Calculated properties

- BaO<sub>4</sub>Sr (space group C2/m): r²SCAN mean Ba-site bond distance (CN = 8) 2.745 Å